Computed values

Within r2SCAN+rVV10, Cs3NaHg2Cl8 in P-3m1 is found to have an absolute value of the nuclear quadrupole coupling constant of mercury of 189 MHz and a maximum mercury nuclear quadrupole resonance (NQR) frequency of 94.6 MHz.

gallium(II) sulfide in P-6m2 was studied in r2SCAN+SOC, where its undoped a-axis Seebeck coefficient at 900 K equals -814 uV/K and its undoped thermopower at 900 K with ∇T along c equals 836 uV/K.

Within r2SCAN, the 193Ir Mössbauer parameters of Zr3CoIr in C2/m is found to have an electric quadrupole splitting at the iridium nucleus of 3.05 mm/s, a V_zz(Ir) of 19.5 ×10²¹ V/m² and an EFG asymmetry parameter η at the Ir site of 0.33.

Within r2SCAN+rVV10, a film of BaPd(010) on 4H SiC(0001)A (remark: this method failed a lab check: work of separation) is found to have an interface separation energy of 1.75 J/m^2.

Mobile holes (h⁺) in Ba2Sc2O5 in P4/mmm was studied in HSE06+SOC, where its thermoelectric power at 300 K and a carrier density of 1e+18 cm⁻³ equals 593 uV/K, its thermoelectric power at 300 K and a carrier density of 1e+19 cm⁻³ equals 395 uV/K, its thermoelectric power at 300 K and a carrier density of 1e+20 cm⁻³ equals 203 uV/K and its thermoelectric power at 300 K and a carrier density of 1e+21 cm⁻³ equals 80 uV/K.

Within r2SCAN, K3LiIrO4 in C2/c is found to have a V_zz(Ir) of 52.5 ×10²¹ V/m² and an EFG asymmetry parameter η at the Ir site of 0.10.

Interstitial Ag in amorphous LaAlO3 (mean over sites) was studied in HSE06 (remark: this method missed its lab check; a learned potential made the glass), where its vertical CTL (+3 → +2) vs. VBM equals 2.88 eV and its vertical defect level below E_c, charge state +3 to +2 equals 2.40 eV.

Within r2SCAN, Pd2PtZn6 in C2/c is found to have a V_zz(Pt) of -3.34 ×10²¹ V/m² and an EFG asymmetry parameter η at the Pt site of 0.34.

Within r2SCAN with HSE06 band edges, the point defect Ta_Nb in Li4TaNb3O12 in R3 (3a site at x = 0, y = 0, z = 0.11, growth conditions giving the lowest defect formation energy) (remark: further charges may be stable) is found to have a formation energy for E_F in the middle of the band gap of -0.02 eV.

Within r2SCAN, SrAuAl2 in Cmcm is found to have a V_zz(Au) of -10.6 ×10²¹ V/m² and an EFG asymmetry parameter η at the Au site of 0.86.

Within r2SCAN, Sr2AlNbO6 in Fm-3m (at 600 K) is found to have a percent of heat-carrying phonon scattering due to four-phonon processes of 27 and a percentage of κ_lat carried by phonon coherences of 23.

Within r2SCAN with HSE06 band edges, the point defect Si_i in rutile titanium dioxide in P42/mnm (at the chemical potential limit most favorable to the defect) (remark: further charges may be stable) is found to have a formation energy for E_F in the middle of the band gap of -4.08 eV.

Within HSE06+SOC, Sb2SeS2 in C2/m is found to have a thermoelectric power of the undoped crystal along its lowest-resistivity direction at 600 K of -318 uV/K and a Seebeck coefficient S of the undoped material at 600 K along the principal axis of lowest conductivity of -749 uV/K.

Within GW (G0W0@HSE06), NiGe3P4 in I-42m is found to have a calculated energy gap of 0.39 eV.

Within r2SCAN+SOC, HfMo3Fe8 in P3m1 is found to have an anisotropy constant K of 0.36 MJ/m³, an anisotropy energy E_ani of 0.046 meV per magnetic atom, a μ₀H_a of 0.61 T, a magnetic hardness parameter κ of 0.45 and a theoretical maximum energy product of 427 kJ/m³.

Within r2SCAN+U, Sr3TiTa2O9 in C2/m is found to have an E above hull of 23 meV per atom.